First-principles data

r2SCAN gives an In atom (bonded to 5 O; to 6 O without the defect; 2.32 Å from the defect) at an O vacancy holding two H (charge +2; as one H on metal and a hydroxyl; the missing O was bonded to 2 In and 1 Ga; nearest metals Ga at 1.8 Å, In at 2.0 Å, In at 2.3 Å, In at 3.2 Å and In at 3.5 Å) in amorphous In-Ga-Zn-O (In:Ga:Zn = 10:1:1) (remark: such values missed their lab check, which had only other elements; a learned potential made the glass) a ¹¹⁵In nuclear quadrupole coupling constant (C_Q) of -261 MHz and a quadrupole asymmetry parameter η of 0.85.